Calculated properties

| crystal | symmetry | case | method | result | measured |
|---|---|---|---|---|---|
| 1T-NbTe₂ | - | -2.4% uniaxial strain along [11-20], other dimensions held | r²SCAN | density of electronic states g(E) within roughly 0.2 eV on either side of the Fermi level 0.612 states/eV per atom; mean Fermi velocity ⟨v_F⟩ 4.736 10⁵ m/s | - |
| Co₈Ru | I4/mmm, No. 139 | - | r²SCAN | formation energy per atom 0.03 eV/atom | - |
| BaCa₂Ga₂Zn₂ | R3̄m, No. 166 | - | vdW-DF | density of electronic states g(E) within roughly 0.2 eV on either side of the Fermi level 0.394 states/eV per atom | - |
| AgCu₂SbSe₄ | I4̄2m, No. 121 | - | r²SCAN | C33 74.24 GPa; C44 24.66 GPa; isotropic Poisson ratio (VRH) 0.359; aggregate compressional wave velocity V_P 3.828 km s⁻¹; polycrystalline transverse sound velocity 1.797 km s⁻¹; Debye temperature (elastic) 208.3 K | - |
| AlCOY | R3̄m, No. 166 | - | r²SCAN | CBM effective mass 0.39 m₀ | - |
| FeHfSi | P4/nmm, No. 129 | - | HSE | volume 14.9 Å^3/atom | - |
| InRuScTa | P4mm, No. 99 | - | GGA-PBEsol | volume 18.2 Å^3/atom | - |
| Ta | Pm3̄n, No. 223 | - | GGA-PBEsol | K_0 207 GPa | Ta (Im-3m): bulk modulus 196.3 GPa |